First-principles data

We ran DFT-r2SCAN on monoclinic ScAg3As2O7N (Cm) (well-separated dopants) and found that its total spin moment per cell is 2 μB and its largest atomic spin magnetic moment is 0.616 μB.
When tetragonal CrNi4 (001) (I4/m) (5.2-Å-thick slab) is calculated with DFT (LDA), the total magnetic moment per atom is 0.25 μB/atom.
We ran DFT-HSE06 on Hf_Lu in orthorhombic YLu2TaO7 (Cmcm) (1 out of 8) and found that its calculated maximum gap around the Fermi energy is 2.866 eV, its calculated ε(lowest unoccupied) − ε(highest occupied) is 1.696 eV, its total spin moment per cell is 1 μB and its largest atomic spin magnetic moment is 0.153 μB.
We ran DFT-PBEsol on monoclinic La3Pt4Zn3Cd (Cm) and found that its volume is 20.4 A^3/atom.
We ran vdW-DF on As_P^0 (site 2 of 2) in orthorhombic In3PAsSb (Pmm2) (24-atom host supercell, chemical potentials taken from the elemental phases) (remark: doubtful: it includes the strain energy of another functional's geometry) and found that its E_form is 0.11 eV.
We ran DFT-HSE06 on monoclinic In8Sn3 (110) (C2/m) (13.0-Å-thick slab) (remark: doubtful: it includes the strain energy of another functional's geometry) and found that its surface energy per unit area is 0.41 J m-2.
We ran DFT (LDA) on Sb_Sn in hexagonal Zr6IrSn2 (P-62m) (1 out of 6) (remark: doubtful: it includes the strain energy of another functional's geometry) and found that its substitution energy is -0.56 eV.
When Ti_Al (next to 1 N) in rhombohedral Al6C3N2 (R-3m) (1 out of 24) is calculated with DFT-r2SCAN, the substitution energy is 0.15 eV.
When orthorhombic Ta2RuCo5 (Cmmm) is calculated with AM05, the D(E) averaged from about 0.4 eV below to about 0.4 eV above E_F is 1.151 states/eV per atom.
When Hf_Sc (next to 4 Cu, 7 Ga and 4 Sc) in orthorhombic Sc3Cu2Ga3 (Cmcm) (1 out of 18) is calculated with r2SCAN+SOC (remark: doubtful: it includes the strain energy of another functional's geometry), the substitution energy is 0.38 eV.
We ran DFT-PBEsol on C_N in tetragonal ZrTa2N (P4/nmm) (1 out of 8) and found that its D(E) averaged from about 0.4 eV below to about 0.4 eV above E_F is 0.635 states/eV per atom.
When Ag_Cu in monoclinic CuMnBr6 (C2/m) (1 out of 4) is calculated with r2SCAN+rVV10, the D(E) averaged from about 0.4 eV below to about 0.4 eV above E_F is 0.409 states/eV per atom, the spin polarization near E_F is 10.86 %, the total spin moment per cell is 14.01 μB and the largest atomic spin magnetic moment is 3.215 μB.
We ran AK13 on Ba_K in monoclinic KV3O8 (P2_1/m) (1 out of 4) and found that its total spin moment per cell is 1 μB and its largest atomic spin magnetic moment is 0.841 μB.
We ran PET-MAD-S 1.6 (machine-learned potential) on rhombohedral Nb3W (0001) (R-3m) (4.6-Å-thick slab) and found that its surface energy per unit area is 2.93 J m-2.
When V_Cu^0 in tetragonal YCuSi (P4/nmm) (24-site supercell) is calculated with optPBE-vdW, the D(E) averaged from about 0.4 eV below to about 0.4 eV above E_F is 0.398 states/eV per atom.
When hexagonal RuB (10-10) (P6_3/mmc) (9.8-Å-thick slab) is calculated with DFT-HSE06, the calculated energy band gap is 0.00 eV.
When the (110) surface of MnNi2Zn (Fm-3m) (6.0 Å film) is calculated with DFT-PBEsol (remark: doubtful), the spin polarization near E_F is -20.79 %.
We ran DFT-r2SCAN on Fe substituting for Ni in La2NiRuO6 (P21/c) (1 in 4) and found that its a-axis lattice constant is 5.542 angstrom, its lattice parameter b is 5.621 angstrom, its lattice parameter c is 9.636 angstrom, its average distance from the dopant site to its 6 nearest neighbors is 2.018 angstrom and its change in average atomic volume is 0.071 %.
We ran TM on C_N (site 2 of 5) in orthorhombic ordered Zr0.375Ti0.625N (F222) (1 out of 16) (remark: doubtful: it includes the strain energy of another functional's geometry) and found that its substitution energy is 1.55 eV.
We ran HSE12+SOC on the (110) surface of Au3Cu2Ge (P4/mmm) (8.8 Å film) and found that its calculated energy band gap is 0.00 eV.
We ran DFT-r2SCAN on rhombohedral ordered Cs0.5K0.5O4Br (R-3m) and found that its Voigt–Reuss–Hill shear modulus is 6.27 GPa, its Young's modulus E in the Hill approximation is 16.69 GPa, its C11 is 24.95 GPa, its C12 is 10.99 GPa, its C13 is 13.55 GPa and its C33 is 21.99 GPa.
When a nanosheet of tetragonal Ni5AlSe2 (I4/mmm) (1 layer thick) is calculated with vdW-DF3-opt1, the vacuum work function is 4.92 eV.
When the (111) surface of Sc2Ni6B (Fm-3m) (8.6 Å film) is calculated with DFT-HSE06 (remark: doubtful: it includes the strain energy of another functional's geometry), the surface energy per unit area is 1.70 J m-2.
When orthorhombic TlHgCl3 (100) (Pnma) (9.1-Å-thick slab) is calculated with DFT-r2SCAN, the surface energy per unit area is 0.21 J m-2.
When CaBiBS4 (C2/m) is calculated with rVV10 (remark: without LO-TO splitting), the highest Γ-point phonon frequency is 849 cm⁻¹.
When rhombohedral Sc4HfAl2 (11-20) (R-3m) (9.6-Å-thick slab) is calculated with DFT-r2SCAN, the vacuum work function is 3.61 eV.
When tetragonal CoAgCu5 (I4mm) is calculated with DFT-r2SCAN, the D(E) averaged from about 0.4 eV below to about 0.4 eV above E_F is 0.405 states/eV per atom, the spin polarization near E_F is -35.34 % and the largest atomic spin magnetic moment is 1.927 μB.
We ran DFT-PBEsol on Pb_Ga (site 4 of 4) in rhombohedral Ga4BNP4 (R3m) (1 out of 12) (remark: doubtful) and found that its total spin moment per cell is 0.083 μB and its largest atomic spin magnetic moment is 0.014 μB.
We ran r2SCAN+rVV10 on tetragonal FeCoPtNi (100) (I-4m2) (3.7-Å-thick slab) and found that its D(E) averaged from about 0.2 eV below to about 0.2 eV above E_F is 0.944 states/eV per atom and its largest atomic spin magnetic moment is 3.328 μB.
When tetragonal VPd7 (100) (I4/mmm) (5.8-Å-thick slab) is calculated with r2SCAN+rVV10 (remark: doubtful: it includes the strain energy of another functional's geometry), the surface energy per unit area is 2.14 J m-2.
We ran DFT-PBEsol on a (11-20) slab of Ta4SnC2P (approximately 8 Å thick, indexed in the ordered unit cell, with Si on the outermost Sn sites) and found that its ⟨d_NN⟩ is 2.259 angstrom, its vertical distance between the top and bottom atoms is 6.850 angstrom and its d_NN between a substituted site and the rest of the film is 2.775 angstrom.
We ran DFT-HSE06 on hexagonal Y2RuFe3 (10-10) (P6_3/mmc) (8.7-Å-thick slab) and found that its D(E) averaged from about 0.2 eV below to about 0.2 eV above E_F is 0.477 states/eV per atom, its spin polarization near E_F is -22.01 % and its largest atomic spin magnetic moment is 3.165 μB.